Computed values

Crystal; Space group; System; Functional; Remark; Mean atomic volume [Å^3/atom]
trigonal magnesium cobalt oxide (MgCoO2); No. 156; -; PBE; not the ground state; 12.0
Cd3HgSe4; Pm; -; PET-OMat-S+D3(BJ) (machine-learned potential); -; 28.9
Ag3Cu4Al3; P3m1; -; PET-MAD-S 1.6 (machine-learned potential); -; 14.5
trigonal ordered Sn0.25Si0.75C; No. 156; (0001) biaxial strain, ε = +2%; PBEsol; -; 12.1